Simulation summary

DFT (r2SCAN) predicts that La2TaNbN5 (space group Cmc21) has an unscreened Drude plasma energy of 1.88 eV, a minimum unscreened plasma energy over polarizations of 1.45 eV, a lowest plasmon energy of 13.52 eV, an αs (opaque sample) of 69 %, a fraction of daylight transmitted by a 10-nm-thick film of 65 % and a spectral extent of optical hyperbolicity of 0.13 eV. DFT (r2SCAN) gives LaYNi2Al4 (space group Amm2) a ⟨V_Bader⟩(La) of 22.8 Å³, a ⟨V_Bader⟩(Y) of 17.1 Å³, a ⟨V_Bader⟩(Ni) of 26.8 Å³ and a ⟨V_Bader⟩(Al) of 14.3 Å³. DFT (r2SCAN) gives AgAu6Zn4 (space group I-42m) a ⟨V_Bader⟩(Ag) of 14.7 Å³, a ⟨V_Bader⟩(Au) of 21.3 Å³ and a ⟨V_Bader⟩(Zn) of 12.2 Å³. DFT (r2SCAN) gives B19 ZrPd an average QTAIM charge of Zr of 1.40 e and an average QTAIM charge of Pd of -1.40 e. DFT (r2SCAN) predicts that BaCaMg2Ga2 (space group P-3m1) has an abs. cross section per particle volume (small sphere in water, 400–700 nm) of 18 μm²/μm³ and an abs. cross section per particle volume (small sphere in water, 700–1350 nm) of 7.3 μm²/μm³. DFT (r2SCAN) predicts that MnIr2Zn (space group Fm-3m) has a reflectance at 450 nm of 56 %, a reflectance at 550 nm of 55 %, a reflectance at 633 nm of 57 % and a reflectance at 650 nm of 58 %. r2SCAN+U gives NbVMoO6 (space group C2/c) a calculated density of 5.60 g/cm^3. DFT (r2SCAN) gives Y2Pt6GaB (space group R-3m) a CIELAB lightness of 79, a CIELAB a* of -2, a color parameter b* of -1 and a chroma C* of 2. DFT (r2SCAN) predicts that sodium phosphanide (space group C2/c) has an occupation n_3p per P atom of 4.0, a phosphorus 3p band centre (filled states only, valence band top at zero) of -2.54 eV, an occupation n_1s per H atom of 1.0 and a hydrogen 1s band centre (filled states only, valence band top at zero) of -6.88 eV. DFT (r2SCAN) predicts that NbMo5 (space group Cmmm) has a Re(ε) at 633 nm of -1.5 and an ε″(633 nm) of 30. DFT (r2SCAN) gives LaPd2Sn2 (space group C2/m) a ΔHf of -0.8 eV/atom. DFT (r2SCAN) predicts that Ra2CeAmO6 (space group Fm-3m) has an Am–O nearest-neighbor distance of 2.21 angstrom, a Ce–O nearest-neighbor distance of 2.24 angstrom and a Ra–O nearest-neighbor distance of 3.15 angstrom. DFT (r2SCAN) predicts that CaLa2PdPt2Sn3 (space group Amm2) has an elastic constant C11 of 142 GPa, an elastic constant C12 of 68.4 GPa, an elastic constant C13 of 70.3 GPa, an elastic constant C22 of 150 GPa, an elastic constant C23 of 55.4 GPa and an elastic constant C33 of 144 GPa. r2SCAN+rVV10 gives Cs2BeS2 (space group P21/c) a hole effective mass along [100] of 1.8 m0 and a hole effective mass along [010] of 5.4 m0. r2SCAN+rVV10 gives SbI5Cl6 (space group P-1) an average QTAIM charge of Sb of 2.33 e, an average QTAIM charge of I of 0.14 e and an average QTAIM charge of Cl of -0.51 e. DFT (r2SCAN) gives Tl2MgO4 (space group Imma) a Mg–O nearest-neighbor distance of 2.10 angstrom and a Tl–O nearest-neighbor distance of 2.16 angstrom.